[isotropic Eliashberg theory in PBEsol] Nb5Ge4 (space group Pnma): superconducting transition temperature from isotropic Eliashberg theory = 5.1 K
[isotropic Eliashberg theory in PBEsol] NiCoCaSi2 (space group I-4m2): superconducting transition temperature from isotropic Eliashberg theory = 0.0 K